Simulation summary

Formula  Symmetry  Case  Method  d_min(H–H) [angstrom]  Closest H···Al contact [angstrom]  d_min(Al–Al) [angstrom]
Al  Fm-3m  randomly placed interstitial H atoms, 2.9 per 100 lattice sites  GGA-PBEsol  2.70  1.83  2.73